First-principles data

bare Pnma-NiSi(010) (shortest cell edge along b), surface Si atom (bonded to 4 Ni and Si, and to C of the adsorbate; level with the adsorbate-free surface's top heavy atom) beside intact adsorbed CoCp2, coverage = 0.89/nm2 by r2SCAN+rVV10 (remark: the thin slab distorts; the surface is metastable, as it has a lower form; partly dissociated, with a bond stretched by over 18%; a bond of the surface opens) → smallest bonded Si–Ni distance 2.29 Å, Si-Ni bond length (max) 2.36 Å, r(Si-Si) 2.52 Å, surface–adsorbate Si–C bond length 1.99 Å